| formula | space group | system | theory | remark | net magnetic moment μ [Bohr magnetons per atom] | experimental value |
|---|---|---|---|---|---|---|
| CuZn3O4 | C2/m, #12 | biaxially strained by -1.5% in the (001) plane, cell otherwise fixed | DFT-LDA | - | 0.11 | - |
| α-manganous sulfide | Fm-3m, #225 | keeping the MnSe lattice | GGA-PBEsol | - | 2.23 | - |
| Cu2Sc3GaO8 | R-3m | +1.5% biaxial strain in the (11-20) plane | HSE | - | 0.14 | - |
| NiO (nickelous oxide) | - | two-dimensional (2D) nanosheet | DFT-LDA | - | 0.36 | - |
| Li3SbNi2O6 | C2/c, #15 | +0.75% isotropic strain within the (100) plane | GGA-PBE | - | 0.33 | - |
| Sr2CoMnO5 | P4/mmm, #123 | uniaxial [001] strain of +1.2% | GGA-PBE | - | 0.63 | - |
| CoCu3 | R-3m | - | GGA-PBE | - | 0.37 | - |
| alpha-ferric fluoride | - | +1.5% isotropic strain within the (0001) plane | r²SCAN | - | 0.00 | - |
| Ba2GdSbO6 | Fm-3m, #225 | - | r²SCAN | - | 0.70 | - |
| Ge2VSbTe5 | P3m1, #156 | uniaxial [11-20] strain of +1% | DFT-LDA | - | 0.23 | - |
| HfCrN2 | P-6m2 | - | DFT-LDA | - | 0.43 | - |
| Ru4CoNiAl6 | Cmmm, #65 | - | GGA-PBEsol | - | 0.04 | - |
| Cs2Co3ZrF12 | R-3m, #166 | - | PBE+U | - | 0.17 | - |
| Fe2AuGa | P4/mmm, #123 | keeping the Re2AuGa lattice | vdW-DF-cx | - | 1.24 | - |
| Nd2CuO4 | I4/mmm | +3% uniaxial strain along [100] | GGA-PBEsol | - | 0.81 | - |
| La3RuAl2O9 | P4/mmm, #123 | - | GGA-PBE | doubtful | 0.02 | - |
| CoNiIn | P3m1, #156 | - | GGA-PBE | - | 0.38 | - |
| Gd2MnAlO6 | R-3, #148 | - | r²SCAN | - | 1.80 | - |
| Gd2SiMoO8 | I-4 | -0.75% biaxial strain in the (001) plane | GGA-PBEsol | - | 1.17 | - |
| SrTi2B2O7 | R32 | - | r2SCAN+rVV10 | - | 0.17 | - |
| WCo3PtNi3 | P-4m2, #115 | - | GGA-PBEsol | - | 0.40 | - |
| briartite (Cu2FeGeS4) | - | uniaxial [001] strain of +1.6% | GGA-PBE | not the ground state | 0.49 | - |
| MnNF | Pmn2_1, #31 | uniaxial [001] strain of +2% | GGA-PBEsol | - | 0.65 | - |
| CrS2O6 | P2_1/c, #14 | - | r²SCAN | - | 0.22 | - |
| RuNbO4 | Cmmm, #65 | - | PBE+rVV10L | - | 0.00 | - |
| ordered ReSe0.5Te1.5 | P3m1, #156 | - | rev-vdW-DF2 | - | 0.09 | - |
| K2CoVF8 | Cmme, #67 | - | r²SCAN | - | 0.36 | - |
| ordered Sr0.5Ca0.5V2O4 | Imm2, #44 | - | r²SCAN | - | 0.57 | - |
| Fe2NbGe2 | Pbcm, #57 | - | GGA-PBE | - | 0.58 | - |
| AgTlV2O6 | C2/c, #15 | - | PBE+U | - | 0.00 | - |
| YFe2 | P6_3/mmc, #194 | +1.5% isotropic strain within the (0001) plane | GGA-PBEsol | - | 0.98 | unstrained YFe2 (cubic, Fd-3m): saturation moment per atom = 0.967 μB (magnetization) |
| Ni3Pt | Pm-3m, #221 | keeping the Ni3Fe lattice | SCAN | - | 0.65 | unstrained Ni3Pt (Cu3Au type, Pm-3m): saturation moment per atom = 0.415 μB (0 K, ordered state) |